- monoclinic HfO$_{2}$ in P2$_{1}$/c, $\mathrm{Te_{O}}$, 3-fold Hf-coordinated O site, mean distance 2.08 Å, total magnetic moment 1 μB for q = +1 and 0 μB for q = 0: HISS (remark: it has rearranged away from the named sites; one charge is never the lowest (negative U); the host also self-traps holes; such barriers missed their lab check, and real ones can be far lower) Marcus capture barrier (hole capture at charge 0) 0.94 eV
- alpha-quartz SiO$_{2}$, $\mathrm{Fe_{Si}}$, spin magnetic moments of 4 and 5 μB in charge states 0 and -1, respectively, metastable in charge state -1: DD-r2SCAN (remark: the carrier changes its orbital on the way; such barriers missed their lab check, and real ones can be far lower) Marcus capture barrier (hole capture at charge -1) 0.63 eV
- Si-I, $\mathrm{Pt_{Si}}$-$\mathrm{Na_{i}}$ associate, total magnetic moment 1 μB for q = +2 and 0 μB for q = +1: HSE06 (remark: the spin is unsure; the pair isn't bound at some charges; one charge would lose its carrier to a band; other motions may carry the capture; the carrier changes its orbital on the way; such barriers missed their lab check, and real ones can be far lower) Marcus capture barrier (electron capture at charge +2) 1.74 eV
- cubic In$_{2}$O$_{3}$, $\mathrm{Al_{In}}$, In site, CN = 6 (O), d$_{avg}$ = 2.19 Å, M = 1 μB (q = +1), 0 μB (q = 0), metastable at q = 0: HSE06 (remark: from an extrapolated curve; such barriers missed their lab check, and real ones can be far lower) Marcus capture barrier (electron capture at charge +1) 0.12 eV
- β-Ga$_{2}$O$_{3}$ in C2/m, $\mathrm{V_{O}}$-$\mathrm{H_{i}}$ associate, O site, CN = 3 (Ga), d$_{avg}$ = 1.91 Å, M = 1 μB (q = +2), 0 μB (q = +1), metastable at q = +2: HSE06 (remark: one charge is never the lowest (negative U); the pair isn't bound at some charges; from an extrapolated curve; such barriers missed their lab check, and real ones can be far lower) Marcus capture barrier (electron capture at charge +2) 1.66 eV
- β-Si$_{3}$N$_{4}$, $\mathrm{Ir_{i}}$, total magnetic moment 2 μB for q = +1 and 1 μB for q = 0: r2SCAN (remark: such barriers missed their lab check, and real ones can be far lower) Marcus capture barrier (hole capture at charge 0) 0.24 eV
- sapphire (Al$_{2}$O$_{3}$), $\mathrm{S_{O}}$, spin magnetic moments of 1 and 0 μB in charge states +3 and +2, respectively, metastable in charge state +2: HSE06 (remark: it has rearranged away from the named sites; one charge is never the lowest (negative U); one vibration describes it poorly; such barriers missed their lab check, and real ones can be far lower) Marcus capture barrier (electron capture at charge +3) 1.71 eV, classical capture barrier from the configuration-coordinate curves (hole capture at charge +2) 0.00 eV, Marcus capture barrier (hole capture at charge +2) 0.02 eV
- 4H-SiC in P63mc, Be on C's site, on the quasi-cubic site of C, net spin 3 μB at charge +1 and 2 μB at charge 0: HSE06 (remark: one charge is never the lowest (negative U); the same atoms are lower as another defect; the spin is unsure; such barriers missed their lab check, and real ones can be far lower) Marcus capture barrier (electron capture at charge +1) 1.34 eV, classical capture barrier from the configuration-coordinate curves (hole capture at charge 0) 0.28 eV, Marcus capture barrier (hole capture at charge 0) 0.24 eV